DFT results

| formula | symmetry | functional | remark | enthalpy of mixing ΔH$_{mix}$ from the I4/m end members Pb$_4$CdTe$_5$ and Pb$_4$CdSe$_5$ [meV atom⁻¹] |
|---|---|---|---|---|
| monoclinic Pb$_4$CdTe$_3$Se$_2$ | C2/m | B1WC | doubtful: it includes the strain energy of another functional's geometry | 19.76 |